Calculated properties

Calculations on SiBr3I* dissociation to SiBr3* and I* on C54-phase TiSi2(131) with mixed Si/Ti termination (indexed with a < b < c) with optB88-vdW//rev-vdW-DF2 (remark: not checked against measurements; an adsorbate has partly split) yield a reaction energy at infinite separation of the adsorbed species of -1.38 eV.
With RPBE//rev-vdW-DF2, we obtain for CH3CH2I* → CH2CH2I* + H* on acac-precovered Ir(111) (3.1 acac/nm²) (1.61 nm² cell, acac: acetylacetonate) (remark: not checked against measurements; the layer rearranges into a higher form than its reference, and a lower one may exist; an adsorbed state may be short-lived; the layer rearranges into a lower form than its reference; the layer has a lower arrangement that the search missed; the search may have missed a lower arrangement of the layer) a reaction energy at infinite separation of the adsorbed species of 1.37 eV.